## Rh2Co8Pt (space group C2/m)
HISS results
computed band gap Eg: 0.00 eV

## Mn4BrClI10 (space group Imm2)
rev-vdW-DF2 results
computed band gap Eg: 0.00 eV

## CoPd2Ni (space group R3m)
PBEsol+DMFT results
computed band gap Eg: 0.00 eV

## Pb5S2Se3 (space group Immm), (0 0 1) facet, 10.6 Å thick film
LDA results
computed band gap Eg: 0.00 eV

## Ba2Bi2S5 (space group C2/m), (100) surface, 11.8 Å film
HSE06 results
computed band gap Eg: 1.85 eV

## Ir3Ga2Al (space group P4/mmm)
HSEsol results
computed band gap Eg: 0.00 eV

## Ti5In4Ga (space group P4/mmm)
HSE06 results
computed band gap Eg: 0.00 eV

## Ta3Al2 (space group P4/mbm), (100) surface, 6.9 Å film
HISS+SOC results
computed band gap Eg: 0.00 eV

## Pb3SSeTe (space group C2/m), (1 1 0) facet, 12.4 Å thick film
HISS results
computed band gap Eg: 1.60 eV

## Ca4PtAu, (101) slab, slab thickness ca. 12 Å, Miller indices {111} in the underlying cubic lattice, Mg substitution at the outermost Ca positions
HSEsol+SOC results
computed band gap Eg: 0.00 eV

## In2Te (space group C2/m), (0 0 1) facet, 12.6 Å thick film
HSE06 results
computed band gap Eg: 0.00 eV

## CuMoO4-III (space group P-1), (0 1 0) facet, 9.7 Å thick film
HSE06 results
remark: not the ground state
computed band gap Eg: 2.97 eV

## PdSeICl (space group P-1), isolated sheet, layer number N = 1
HSE06 results
computed band gap Eg: 2.07 eV

## inverse Heusler Fe2CoAl, (1 1 0) facet, 6.0 Å thick film
HSE06 results
computed band gap Eg: 0.00 eV

## Ni6Ag2Co3CuSn4 (space group Cm)
HSE06 results
computed band gap Eg: 0.00 eV

## Ir4Al (space group I4/m)
HSE06 results
computed band gap Eg: 0.00 eV

## Fe2Ge (space group I4/mmm)
HISS results
computed band gap Eg: 0.00 eV

## TlNbOF4 (space group C2), (1 0 0) facet, 4.6 Å thick film
HSE06 results
computed band gap Eg: 5.66 eV

## YScAuAg (space group F-43m), (1 1 0) facet, 4.9 Å thick film
HISS results
computed band gap Eg: 0.00 eV

## Ba2MgAl2As4 (space group C2/m), (0 1 0) facet, 8.1 Å thick film
r2SCAN results
computed band gap Eg: 0.52 eV

## alpha-GaBr2 (space group Pnna), (001) surface, 10.0 Å film
HSE06 results
computed band gap Eg: 4.22 eV

## GaAl3N3P (space group Pm)
r2SCAN results
computed band gap Eg: 0.38 eV

## HfTiNi2 (space group R-3m), (11-20) facet, 6.2 Å thick film
HSEsol results
computed band gap Eg: 0.00 eV

## Y2NiF8 (space group C2/m), (1 1 0) facet, 5.5 Å thick film
SOGGA results
computed band gap Eg: 1.30 eV